CdBeS2 (space group I-42d) by r2SCAN+rVV10 => calculated minimum vertical gap between the valence and conduction bands 2.95 eV
AuIn17Sb6S36 (space group Pm), (101) surface by r2SCAN => surface energy γ 0.2 J m⁻²
Sc₂InGa₂(210) (space group P4/mbm) by r2SCAN => E_vac − EF 4.3 eV
YPd(210) (space group Pnma) by r2SCAN => E_vac − EF 3.3 eV
Y₅GaSi₆O₂₁ (space group C2) by PBE0 => net magnetic moment μ 0.0 μB per atom
TlTaF₈ (space group P1̄) by HSE06 => calculated minimum vertical gap between the valence and conduction bands 4.37 eV, bandgap calculated with spin–orbit coupling (SOC) 4.33 eV
PtSi₁₅O₃₂ (space group C2) by r2SCAN0 => average volume per atom 8 Å3/atom
Pd₂CuSb(111) (space group Fm3̄m) by r2SCAN => surface energy γ 1.1 J m⁻²
YCu3O4 (space group Pm-3n) by r2SCAN => average volume per atom 11 Å3/atom
Pb3CdRu4O14 (space group R-3m) by r2SCAN, Reuss's bound at 300 K => r2SCAN-calculated K_Reuss at 300 K 149.3 GPa
ScZrPd₂ (space group Fm3̄m) by r2SCAN => bulk modulus B 133 GPa
Mn₂Ni₃Sb₄ (space group P4₂/m) by r2SCAN => ΔEf -0.1 eV atom⁻¹
Ba2NiPtO6 (space group R-3m) by r2SCAN+U => average volume per atom 14 Å3/atom
LiNi16IrO18 (space group P-31m), (11-24) surface by r2SCAN+U => energy of adsorption of H₂O at a metal or metalloid ion site -0.75 eV, energy of adsorption of CO at a metal or metalloid ion site -3.35 eV, relative energy of adsorption ΔEad(CO) − ΔEad(H₂O) at a surface metal or metalloid ion -2.60 eV
Bi₃B₅O₁₂ (space group Pnma) by HSE06+D3 => ΔEf -2.1 eV atom⁻¹
Mn₄AlSi₃N₈ (space group P1) by r2SCAN => D_calc 4.28 g/cm3, energy relative to competing phases 60 meV/atom, E_coh per atom 5.30 eV atom⁻¹, DOS at EF 0.22 per eV per atom